DFT results

compound  system  method  remark  result
thermal ALD of Mo on Mo(110) from MoOCl3, then CO  doses: 10 Pa for 2 s then 100 Pa for 10 s, with 5 s purges  a mean-field microkinetic model on rev-vdW-DF2 (worse than guessing on published processes)  this model missed its lab check; saturation is unsure, as dense layers rebuild the surface; no growth of Mo; that may be false, as this functional puts deposition too far uphill  net Mo loading per cycle at T = 100 °C 0.00 atoms/nm²; net Mo loading per cycle at T = 200 °C 0.011 atoms/nm²
thermal ALD, film: MoSi2, starting surface: tetragonal MoSi2(112), Si-terminated, pulse sequence: MoBr4, Si2H6  doses: 10 Pa for 2 s then 100 Pa for 10 s, with 5 s purges  a mean-field microkinetic model on r2SCAN+rVV10//rev-vdW-DF2 (worse than guessing on published processes)  this model missed its lab check; growth from the precursor alone may be false; some by-products' volatility is assumed; saturation is unsure, as dense layers rebuild the surface; self-limited growth, off the film's composition  net Mo loading per cycle at T = 300 °C 0.97 atoms/nm²; net Si loading per cycle at T = 300 °C 1.1 atoms/nm²